{"compound": "magnesium indium vanadium oxide (Mg2InVO6)", "space_group": "R3", "method": "DFT-r2SCAN", "effective mass of electrons [m₀]": 2.80}